Computed values

We ran EV93 on ordered Cs1.5K0.5AgSb0.5As0.5 (Pm) and found that its hole mass (harmonic mean over directions) is 1.982 m_e.
We ran DFT (r2SCAN) on Ba4TeSeH4 (Cmmm) (remark: doubtful) and found that its hole mass (harmonic mean over directions) is 1.753 m_e.
When LuScS2Br2 (Pmm2) is calculated with rev-vdW-DF2, the hole mass (harmonic mean over directions) is 0.483 m_e.
We ran r²SCAN+D3(BJ) on ScAl5N6 (P31m) (remark: doubtful) and found that its hole mass (harmonic mean over directions) is 1.215 m_e.
When MgPb3S2SeTe (I4mm) is calculated with DFT-PBEsol, the hole mass (harmonic mean over directions) is 0.193 m_e.
We ran DFT-PBEsol on CsNa2CuS2 (I4/mmm) and found that its hole mass (harmonic mean over directions) is 1.673 m_e.
We ran DFT (LDA) on RbCdInCl6 (P312) (remark: doubtful) and found that its hole mass (harmonic mean over directions) is 6.437 m_e.
We ran MS-PBEl on Ba2CaB2S6 (C2/m) (remark: doubtful) and found that its hole mass (harmonic mean over directions) is 0.744 m_e.
We ran DFT-PBEsol on BeNa2SnSe4 (I-42m) and found that its hole mass (harmonic mean over directions) is 0.945 m_e, its shear modulus (Hill average) is 6.69 GPa, its Young's modulus (Hill average) is 18.93 GPa, its elastic constant C11 is 43.50 GPa, its elastic constant C12 is 40.64 GPa and its elastic constant C13 is 24.24 GPa.
When BaSr3Bi2S (I4mm) is calculated with DFT-PBEsol, the hole mass (harmonic mean over directions) is 0.199 m_e.
We ran r²SCAN+D3(BJ) on Bi5AsSb2Se4Te8 (Pm) and found that its hole mass (harmonic mean over directions) is 0.274 m_e.
We ran EV93 on Pb4CdS3Se2 (R3m) and found that its hole mass (harmonic mean over directions) is 0.271 m_e.